First-principles data

[WC] tetragonal Mg2NaAlSe4 (I-42m, No. 121) (remark: doubtful: it includes the strain energy of another functional's geometry): E_f = -1.12 eV atom⁻¹
[r2SCAN] sillimanite (Al2SiO5): E_f = -3.26 eV atom⁻¹ [experiment: formation enthalpy = -2587.8 kJ/mol (sillimanite, 298 K, adjusted within uncertainties for consistency among polymorphs, calorimetry and phase equilibria)]
[PBEsol] monoclinic Ta5V3N6 (C2/m, No. 12): E_f = -1.10 eV atom⁻¹
[RPA@r2SCAN] rhombohedral La2Rh (R-3m, No. 166) (remark: doubtful: it includes the strain energy of another functional's geometry): E_f = -0.41 eV atom⁻¹
[SevenNet-0 (machine-learned potential)] cubic LaLi5 (F-43m, No. 216): E_f = 0.08 eV atom⁻¹
[LDA] Li5AsO5 (C2/m): E_f = -2.07 eV atom⁻¹
[vdW-DF-C09] tetragonal Cd2PbS3 (I4/mmm, No. 139) (remark: doubtful: it includes the strain energy of another functional's geometry): E_f = -0.68 eV atom⁻¹
[PBEsol] Cs2SI2Br4 (I4/mmm): E_f = -0.99 eV atom⁻¹
[LDA] ZrRuCo4 (F-43m) (remark: doubtful: it includes the strain energy of another functional's geometry): E_f = -0.16 eV atom⁻¹
[PET-OMat-S+D3(BJ) (machine-learned potential)] LiVPtZn (F-43m): E_f = -0.41 eV atom⁻¹
[PBEsol] monoclinic Co3Ni2Cu (C2/m, No. 12): E_f = 0.04 eV atom⁻¹
[PET-MAD-S 1.6 (machine-learned potential)] In3RbNa2BiAs (P3m1): E_f = -0.20 eV atom⁻¹
[SevenNet-l3i5 (machine-learned potential)] Ru7Ni3 (C2/m): E_f = 0.14 eV atom⁻¹
[r2SCAN] rhombohedral Ni3Cu4 (R3m, No. 160) (remark: doubtful): E_f = 0.03 eV atom⁻¹
[r2SCAN] orthorhombic WRu6Ti5 (Cmmm, No. 65): E_f = -0.66 eV atom⁻¹
[r2SCAN] orthorhombic Al5NPAs3 (Imm2, No. 44): E_f = -0.65 eV atom⁻¹
[r2SCAN] rhombohedral CsFeF6 (R-3, No. 148): E_f = -2.36 eV atom⁻¹
[LAK] Hg2Ga3AlIn2 (Immm) (remark: doubtful: it includes the strain energy of another functional's geometry): E_f = 0.23 eV atom⁻¹
[r2SCAN] orthorhombic Cs2Na2HfSe4 (C222, No. 21): E_f = -1.49 eV atom⁻¹
[PET-OMat-S (machine-learned potential)] plutonium triiodide (PuI3), 2D slab: E_f = -1.28 eV atom⁻¹
[PET-OMAD-S (machine-learned potential)] orthorhombic ZrAgSn (Pnma, No. 62): E_f = -0.36 eV atom⁻¹
[HSE06] Rh2CoAl2 (I4/mmm) (remark: doubtful: the cell isn't fully relaxed): E_f = -0.83 eV atom⁻¹
[optB88-vdW] Sc2SbS (Pmmn): E_f = -1.50 eV atom⁻¹
[TM] tetragonal Rh8Co (I4/mmm, No. 139) (remark: doubtful: it includes the strain energy of another functional's geometry): E_f = 0.05 eV atom⁻¹